Compound; Symmetry; System; Method; Lowest Γ-point phonon frequency excluding acoustic modes (imaginary reported as negative) [cm^-1]; Relative permittivity εr (electronic contribution, averaged over directions); n∞ (orientational average)
Ga3GeCN3; Pm, No. 6; on the lattice of Ga3SiCN3; r2SCAN; 141.0; 5.734; 2.395